First-principles data

We ran HSE06 on a Cd-for-Zn substitution in Pd9Cu2Zn (#123) (1 in every 4 substituted) and found that its density of states within about 0.4 eV of the Fermi level is 0.655 states/eV per atom.